Computed values

## C6NH6Br3 (P21/m), S substituting for Br (site 1 of 3), 1 in 6
HSE06@PBE results
calculated widest band gap in the vicinity of the Fermi level: 2.630 eV
calculated energy gap between occupied and unoccupied states: 1.393 eV
total magnetic moment per cell: 1 μB
max. atomic spin moment ms: 0.302 μB

## yttrium scandium aluminum nitride (YSc₃Al₂N₆) (C2/m, No. 12), neutral N vacancy defect (Vac_N) (next to 2 Al and 4 Sc), 36-atom supercell
DFT (LDA) results
calculated widest band gap in the vicinity of the Fermi level: 0.451 eV
calculated energy gap between occupied and unoccupied states: 0.000 eV

## Li2HfCl6, Br substituting for Cl in a sheet, 1 in 24
HSE12s results
calculated widest band gap in the vicinity of the Fermi level: 5.466 eV
calculated energy gap between occupied and unoccupied states: 5.466 eV

## trirutile-type Ta₂NiO₆, Cd-for-Ni substitution (Cd_Ni), sublattice concentration 1/4
DFT (r2SCAN) results
remark: doubtful
calculated widest band gap in the vicinity of the Fermi level: 2.513 eV
calculated energy gap between occupied and unoccupied states: 2.513 eV

## davemaoite (CaSiO₃) (Pm3̄m, No. 221), Be-for-Si substitution (Be_Si), sublattice concentration 1/7
r2SCAN+rVV10 results
remark: doubtful: the moment doesn't fit the electron count, so bands are partly filled on this k-mesh
calculated widest band gap in the vicinity of the Fermi level: 5.536 eV
calculated energy gap between occupied and unoccupied states: 0.000 eV

## Pb₈S₅Se₃ (Cm, No. 8), Sb-for-Se substitution (Sb_Se) (site 3 of 3), 11.1% Sb substitution
hybrid DFT (HSE06) results
calculated widest band gap in the vicinity of the Fermi level: 0.700 eV
calculated energy gap between occupied and unoccupied states: 0.000 eV

## calcium magnesium germanide (CaMgGe) (P4/nmm, No. 129)
hybrid DFT (HSE06) results
calculated widest band gap in the vicinity of the Fermi level: 0.562 eV
calculated energy gap between occupied and unoccupied states: 0.562 eV

## MgMnC2O6 (R-3), neutral C vacancy, 40-atom cell
hybrid DFT (HSE06) results
calculated widest band gap in the vicinity of the Fermi level: 2.088 eV
calculated energy gap between occupied and unoccupied states: 0.518 eV
total magnetic moment per cell: 16 μB
max. atomic spin moment ms: 4.608 μB

## strontium molybdenum oxide (Sr₃MoO₆) (P2₁/c, No. 14), S-for-O substitution (S_O) (site 3 of 3), sublattice concentration 1/24
hybrid DFT (HSE06) results
calculated widest band gap in the vicinity of the Fermi level: 3.106 eV
calculated energy gap between occupied and unoccupied states: 3.106 eV

## orthorhombic SnCd₂O₄
DFT-PBEsol results
calculated widest band gap in the vicinity of the Fermi level: 0.439 eV
calculated energy gap between occupied and unoccupied states: 0.439 eV

## Rb2ZrF6 (P-3m1), O substituting for F, 1 in 18
DFT-PBEsol results
remark: doubtful
calculated widest band gap in the vicinity of the Fermi level: 4.443 eV

## CdHgSSe (Pm)
hybrid DFT (HSE06) results
calculated widest band gap in the vicinity of the Fermi level: 0.800 eV
calculated energy gap between occupied and unoccupied states: 0.800 eV